We ran r2SCAN on r2SCAN+rVV10 geometries on a Hf atom (bonded to 3 N and 5 C, and to O and F of the surface) of intact adsorbed HfCp(NMe2)3 on fluorinated monoclinic HfO2(001), with 7.6 bridging F per nm² (coverage 0.95 per nm²) (remark: one of several forms of this termination; the surface is metastable, as it has a lower form) and found that its atoms-in-molecules (AIM) charge on Hf in the ground state is 2.39 e, its net Bader charge of the core-ionized hafnium atom, core-hole charge included is 2.33 e and its Bader electrons gained by the adsorbate upon core-hole creation (overestimates the charge transfer) is 0.23.